DFT results

Compound & Symmetry & System & Method & Ionization energy [eV] \\
\hline
tetragonal AgBiOSe & P4/nmm & (101) face, 7.3 Å thick & PBEsol & 4.87 \\
IOSc & - & 2D sheet & PBEsol & 5.69 \\